Computed values

Compound, Space group, Method, Result
Sr2KIO6, P2_1/c, r²SCAN, K 3p PDOS per atom integrated over occupied states 5.9; occupied K 3p band centre relative to the VBM -11.58 eV; I 5p PDOS per atom integrated over occupied states 1.4; occupied I 5p band centre relative to the VBM -5.55 eV; O 2p PDOS per atom integrated over occupied states 5.1; occupied O 2p band centre relative to the VBM -1.87 eV
VCa2K3F9, P-3m1, r2SCAN+U, Nv at 300 K 4.4e+21 cm^-3; separation of the two highest valence bands in the VBM spin channel 0.00 eV